Calculations on Cs2MgMn2Te4 (P42/nnm) with DFT (r2SCAN) yield a maximum on-site magnetic moment of 4.35 μB, a saturation magnetic polarisation Js of 0.00 T and an energy by which FM order is favored over the best competing order of -70 meV per magnetic atom.

Calculations on the magnesium nickel technetium oxide MgNiTc2O6 (R3) with r²SCAN+U yield a maximum on-site magnetic moment of 1.66 μB and an energy by which FM order is favored over the best competing order of -119 meV per magnetic atom.